{"compound": "CoGe2 (100)", "space_group": "C2/m, no. 12", "system": "7.2 Å film", "method": "HISS", "remark": "doubtful: it includes the strain energy of another functional's geometry", "surface energy [J/m²]": 1.23}
{"compound": "Cs2SrMnBr6 (10-10)", "space_group": "P-3m1, no. 164", "system": "13.3 Å film", "method": "GGA-PBEsol", "surface energy [J/m²]": 0.07}
{"compound": "InGaTe2 (101)", "space_group": "I4/mcm, no. 140", "system": "13.0 Å film", "method": "HISS", "remark": "doubtful: it includes the strain energy of another functional's geometry", "surface energy [J/m²]": 0.34}
{"compound": "Cs4CaF5 (001)", "space_group": "I4/m, no. 87", "system": "9.0 Å film", "method": "LDA", "remark": "doubtful: it includes the strain energy of another functional's geometry", "surface energy [J/m²]": 0.41}
{"compound": "SrScPt2Ga2 (10-10)", "space_group": "P-3m1, no. 164", "system": "11.4 Å film", "method": "PET-OMat-S (machine-learned potential)", "surface energy [J/m²]": 1.19}
{"compound": "La2WMoC3 (010)", "space_group": "Cm, no. 8", "system": "8.5 Å film", "method": "r²SCAN+SOC", "remark": "doubtful: it includes the strain energy of another functional's geometry", "surface energy [J/m²]": 1.64}
{"compound": "TiNbMo4 (010)", "space_group": "Cmmm, no. 65", "system": "14.3 Å film", "method": "r²SCAN+SOC", "remark": "doubtful: it includes the strain energy of another functional's geometry", "surface energy [J/m²]": 4.03}
{"compound": "Sc2GeN (10-10)", "space_group": "P63/mmc, no. 194", "system": "13.9 Å film", "method": "r²SCAN", "remark": "doubtful: the cell's symmetry or starting geometry may have kept it from a lower structure", "surface energy [J/m²]": 1.91}